{"compound": "TiNb2Co4Ag", "space_group": "C2/m", "method": "PET-OMat-S (machine-learned potential)", "formation energy referenced to the R-3m phases of Ti3Co4Ag and Nb3Co4Ag [meV per atom]": -14.15}